{"compound": "Mo2Rh3Ag3", "space_group": "Amm2, #38", "method": "r2SCAN", "formation energy from the elements [eV atom⁻¹]": 0.31}
{"compound": "Zr2TiVAs2", "space_group": "Immm", "method": "HSE06", "theoretical band gap [eV]": 0.00}
{"compound": "Zr4AsC2S", "space_group": "P-6m2, #187", "method": "r2SCAN", "phonon-limited basal-plane resistivity at room temperature [micro-ohm cm]": 24.57, "phonon-induced electrical resistivity in the c direction at room temperature [micro-ohm cm]": 87.15, "electron-phonon coupling constant λ": 0.384, "electronic MFP λe (T = 300 K) [nm]": 5.963}
{"compound": "BaSrS2O6", "space_group": "R-3", "method": "PBEsol", "remark": "doubtful: two programs disagree under PBEsol", "hole eff. mass (directional harmonic avg.) [m_0]": 3.370}
{"compound": "CoNi3Cu2Sn2", "space_group": "Fmmm", "system": "at 6 GPa", "method": "WC", "average volume per atom [Å3/atom]": 12.4}
{"compound": "cinnabar-type HgSe", "system": "+3% biaxial strain parallel to (11-20)", "method": "HSE06+D3(BJ)", "theoretical Eg^dir [eV]": 1.427, "strain energy Es [meV per atom]": 8.469, "avg. in-plane stress (+ = tension) [GPa]": 1.659, "experiment": "unstrained HgSe (F-43m): band gap 0.0 eV (zero-gap material)"}
{"compound": "Rb2Ba2BiSb", "space_group": "P-4m2, #115", "system": "at the lattice parameters of K2Ba2BiSb", "method": "HSE06", "theoretical Eg^dir [eV]": 1.413}
{"compound": "GaB3N3As", "space_group": "R3m, #160", "system": "at the lattice parameters of AlB3N3As", "method": "HISS+SOC", "theoretical band gap [eV]": 0.00}
{"compound": "BP", "space_group": "Fmm2", "method": "r²SCAN+rVV10", "max. Γ phonon freq. (computed cell) [cm⁻¹]": 980.6}
{"compound": "La4CS2", "space_group": "Cmmm, #65", "method": "PBEsol", "frequency of the lowest Γ-point optical mode (negative values denote imaginary frequencies) [cm⁻¹]": 84.90, "electron-phonon coupling constant λ": 0.261, "electronic MFP λe (T = 300 K) [nm]": 6.850}
{"compound": "BaRuSb", "space_group": "P4/nmm", "method": "r2SCAN", "ρ [g/cm³]": 6.970, "average nearest-neighbor distance [angstrom]": 2.907, "lattice parameter a [angstrom]": 4.561, "c [angstrom]": 8.249, "average Sb-site bond length (4 nearest neighbors) [angstrom]": 2.644}
{"compound": "NaMgZnBO3Br2", "space_group": "R3", "method": "PBEsol", "bulk modulus [GPa]": 34}
{"compound": "LaTi2Zn", "space_group": "P4mm", "method": "PBEsol", "electronic density of states near the Fermi level (within about 0.2 eV) [states/eV per atom]": 1.149, "average vF [10⁵ m/s]": 2.894, "Hill-averaged shear modulus GH [GPa]": 37.82, "polycrystalline Young's modulus (Hill) [GPa]": 97.31, "elastic modulus C11 [GPa]": 122.3, "elastic modulus C12 [GPa]": 30.41}
{"compound": "MgCu4P2", "space_group": "P4_2/mnm, #136", "method": "PBEsol", "electronic density of states near the Fermi level (within about 0.4 eV) [states/eV per atom]": 0.172, "Hill-averaged shear modulus GH [GPa]": 48.04, "polycrystalline Young's modulus (Hill) [GPa]": 127.7, "elastic modulus C11 [GPa]": 195.2, "elastic modulus C12 [GPa]": 78.57, "elastic modulus C13 [GPa]": 97.22}
{"compound": "TaPd", "space_group": "P4/nmm, #129", "system": "uniaxial strain ε = +1.6% along [100]", "method": "EAM (force field)", "frequency of the lowest Γ-point optical mode (negative values denote imaginary frequencies) [cm⁻¹]": 112.9}
{"compound": "CoPd3Si8", "space_group": "Cmmm", "method": "r2SCAN", "average volume per atom [Å3/atom]": 14.9}